| formula | system | method | shortest bond length Hf-O [Å] | longest bond length Hf-O [Å] | bond length Hf-O (to the adsorbate) [Å] |
|---|---|---|---|---|---|
| hydroxylated (-111) face of monoclinic-phase HfO2 bearing 2.3 terminal and 2.3 bridging OH groups per square nanometer | surface Hf atom (bonded to 6 O, and to O of the adsorbate; 1.6 Å below the adsorbate-free surface's top heavy atom; one of 2 alike) beside intact adsorbed RuO4, coverage 0.76 per nm² | r2SCAN+rVV10 | 2.02 | 2.24 | 2.14 |